Crystal & System & Functional & Remark & Atomic charge of the reacting Ru atom at the transition state from Bader analysis [e] & Atomic charge of the reacting C atom at the transition state from Bader analysis [e] & Atomic charge of the reacting Cl atom at the transition state from Bader analysis [e] \\
\hline
bare RuO2(110) & etch step CCl4(g) → CCl3 (on 1 Ru) + Cl (on 1 Ru), where the CCl3 is held only through its Cl, with no bond from its C to the surface (CCl4 breaking its C-Cl bond), 1.18 nm² cell & r2SCAN+rVV10 & r2SCAN+rVV10's magnetism here may be an artefact & 1.77 & 0.45 & -0.36 \\